| crystal | space group | functional | result |
|---|---|---|---|
| La₃CuO₆ | #10 | DFT (r2SCAN) | elastic constant (C11) 196 GPa; elastic constant (C12) 91.3 GPa; elastic constant (C13) 107 GPa; elastic constant (C22) 284 GPa; elastic constant (C23) 55.9 GPa; elastic constant (C33) 191 GPa |
| SrAg5Ge2 | Immm | DFT (r2SCAN) | elastic constant (C44) 7.6 GPa; elastic constant (C55) 31.0 GPa; elastic constant (C66) 26.6 GPa |